DFT results

When the point defect Au_In in IGZO (R3m) (ordered structure, neutral charge state) is calculated with r2SCAN + T-matrix (remark: not checked against measurements; the real, disordered material conducts heat much less well), the minimum resonant phonon-scattering frequency, sharp or broad, from the phase shifts δ(ω) is 3.1 THz.